single oxygen vacancy with 2 extra H near the amorphous SiO2/amorphous InGaZnO4 heterointerface (model 2), 3.2 Å into the amorphous InGaZnO4 from interface 1 | HISS (remark: one site in one model; a metastable level in HSE06; the passivant doesn't stay bonded at the defect; includes a wider rearrangement of the stack; an unsure charge correction; the same calculation in HSE06 missed its lab check) | ε(+3/+2) − E_VBM, a-InGaZnO4 2.48 eV
substitutional N on an O site with added F near the amorphous Al2O3/amorphous InGaZnO4 interface, 6.5 Å into the amorphous InGaZnO4 from interface 1 | DFT-HSE06 (remark: one site in one model; a metastable level; the glass itself may hold the carrier; this method missed its lab check) | ε(-1/-2) − E_VBM, a-InGaZnO4 1.84 eV